LiMgPdSn-type TiFeCoAl by r²SCAN => bulk elastic modulus 207 GPa
hexagonal V₃C₂P (P6₃/mmc) by r²SCAN => bulk elastic modulus 254 GPa
tetragonal Rb₄Si₅O₁₂ (P4₂/n) by HSE06 => calculated band gap 6.28 eV
Tl2Ni2O7 (Fd-3m) by r2SCAN+U => density 9.04 g cm⁻³
rhombohedral Ca₂Hg₉Zn₈ (20-25) surface (R-3m) by r²SCAN => vacuum work function 3.86 eV
cubic Ba₃Bi₄O₁₂ (Im-3m), wavelength: 633, thickness: 10 by PBEsol, for the best-conducting or the mean polarisation => lowest plasmon resonance energy (max-conductivity or avg. polarization) 1.46 eV
rhombohedral Hf₂TaRe₃ (R-3m) by r²SCAN => E_form -0.42 eV atom⁻¹
cubic Mg₃Rh₄Al (110) surface (Im-3m) by PBEsol => surface energy 1.86 J/m²
trigonal Al₂Sn₃F₁₂ (P-3m1) by r²SCAN => E_form -3.01 eV atom⁻¹
rhombohedral Si₁₃C₁₄P (R3), compare: mixture by LDA => volume V calculated within the local density approximation (LDA) 10.04 Å³ per atom, E_f (LDA) -0.239 eV atom⁻¹
orthorhombic BaCr₂Si₂O₇ (Pnma) by r2SCAN+U => maximum on-site magnetic moment 2.99 Bohr magnetons, μ0M 0.00 T, ferromagnetic stabilization energy relative to the lowest competing magnetic order -48 meV per magnetic atom
Cr2Ti2O7 (P-1) by r2SCAN+U => maximum on-site magnetic moment 2.37 Bohr magnetons, μ0M 0.00 T, ferromagnetic stabilization energy relative to the lowest competing magnetic order -26 meV per magnetic atom
monoclinic In₄Te₇Se₃ (P2/m) by r2SCAN+rVV10 with the gap of HSE06, with independent particles => highest principal refractive index n_max (1550 nm) 3.95
rhombohedral BiAlO3 (R3c) by r²SCAN => ε∞ (r2SCAN) 5.47
Sn5TeS4 (Cmc21) by HSEsol => magnetization M 0.00 μ_B/atom
cubic Li₄Mg₄Pt₃AuIn₄ (P-43m) by PBEsol => G-modulus 39 GPa, Young's modulus (Y) 101 GPa
monoclinic ZnP₂O₆ (Cc) by HSE06 => magnetization M 0.00 μ_B/atom
HgTl3 (Pm-3m) by r²SCAN => density 11.74 g cm⁻³, ΔE vs. competing phases 36 meV per atom, atomisation energy per atom 1.65 eV atom⁻¹, density of states at the Fermi energy 0.62 per eV per atom
orthorhombic RaPtO₃ (Pnma), temperature: 300 by Boltzmann equation in PET-MAD, on a structure that the potential relaxed and DFT didn't => off-diagonal fraction κOD/κL at 300 K (phonon Boltzmann transport, MLFF) 2.28 %, fractional four-phonon scattering rate Γ4/Γ_tot of heat-carrying phonons at 300 K from the Boltzmann transport equation (BTE) using an ML interatomic potential 8.6 %, phonon mean free path at 50% cumulative lattice thermal conductivity at 300 K (BTE, machine-learning potential) 24.8 nm, 300 K lattice thermal conductivity (LTC) along a from the Peierls–Boltzmann equation using a machine-learned potential 20.92 W/m-K, κ_lat along the b axis at 300 K from the phonon Boltzmann equation with a machine-learned potential 2.60 W/m-K, c-axis κ_lat at 300 K from Boltzmann transport with a machine-learned force field 2.67 W/m-K
SrC6Cl (P-3m1) by r²SCAN => magnetization M 0.00 μ_B/atom
trigonal ScTe₂ (P-3m1), spin-orbit: if heavy by the Boltzmann equation for a metal (r2SCAN, scaled by Ziman's formula, with PBEsol's spin-orbit correction) => phonon contribution to the resistivity at 77 K from Ziman's formula with the r2SCAN functional and any spin-orbit coupling (SOC) correction 10.77 μΩ-cm
sillimanite (Al₂SiO₅) (Pnma) by DD-RSH-CAM => offset of the lowest direct gap above the band gap calculated with DD-RSH-CAM 0.14 eV
Ta2VO6 (P42/mnm) by HSE06, on the structure from r2SCAN => optical dielectric constant 5.83
monoclinic Dy₂MgTiO₆ (Pm) by HSE06 (remark: 4f levels left out) => calculated band gap 4.88 eV
tetragonal MgZnS₂ (I-42d), temperature: 300 by r²SCAN => maximum directional lattice thermal conductivity at 300 K from the Boltzmann transport equation with r2SCAN 15.42 W/m-K, isotopically pure average lattice thermal conductivity at 300 K (r2SCAN, BTE) 15.20 W/m-K, four-phonon (4ph) share of scattering among the phonons responsible for heat transport at 300 K from the Peierls–Boltzmann equation in r2SCAN 8.6 %, Λ50 at 300 K (phonon BTE, r2SCAN) 213.3 nm, κ_lat along the a axis at 300 K from the phonon Boltzmann equation in r2SCAN 14.37 W/m-K, lattice thermal conductivity along the b axis at 300 K (BTE, r2SCAN) 14.37 W/m-K
tetragonal HfTa₆TeO₂₀ (101) surface (P-4m2) by r²SCAN (remark: may be polar) => surface energy 1.26 J/m²
MgAs2Te2Se2 (R-3m) by perturbation theory (r2SCAN) => high-frequency dielectric constant ε∞ used in the AMSET calculation 21.5
monoclinic Si₃F₁₀ (C2) by HSE06 => E_form -3.14 eV atom⁻¹
rhombohedral CuScO₂ by HSE06 => ν of the strongest IR band at the HSE06 level 352 cm^-1, maximum IR mode intensity calculated with HSE06 2005 km/mol per formula unit, volume-normalized sum of all IR mode intensities calculated with HSE06 56.01 km/mol per Å³, HSE06-calculated ratio of the strongest infrared line's strength to the summed strength of all lines 70 %, HSE06 maximum zone-center phonon frequency without the non-analytical term correction 701 cm^-1
hexagonal Hf₅Al₃N (P6₃/mcm) by r²SCAN => density 10.33 g cm⁻³, ΔE vs. competing phases 50 meV per atom, atomisation energy per atom 6.01 eV atom⁻¹, density of states at the Fermi energy 0.56 per eV per atom
tetragonal Mg₅ZnGa₂ (I4/mcm) by r²SCAN => density 3.50 g cm⁻³, ΔE vs. competing phases 48 meV per atom, atomisation energy per atom 2.07 eV atom⁻¹, density of states at the Fermi energy 0.35 per eV per atom
cubic Li₃AgNb₄O₁₂ (Im-3) by HSE06, of the electrons alone, at long wavelengths => birefringence magnitude 0.000, optical refractive index 2.338